Simulation summary

Within GGA-PBEsol, Zn₄Se₃S (No. 215) is found to have a shear modulus (Hill average) of 29.85 GPa, a Young's modulus (Hill average) of 78.13 GPa, an elastic constant C11 of 92.76 GPa, an elastic constant C12 of 55.78 GPa and an elastic constant C44 of 41.15 GPa.